Simulation summary

* In3Y3Lu2 (P63/mcm): r2SCAN mass per unit volume 7.06 g/cc, formation energy with respect to competing phases 8 meV atom⁻¹, energy of cohesion 4.04 eV atom⁻¹, electronic density of states at the Fermi level N(EF) 0.82 per eV per atom
* Hf2BiKO6 (Cm): r2SCAN mass per unit volume 8.46 g/cc, energy of cohesion 6.16 eV atom⁻¹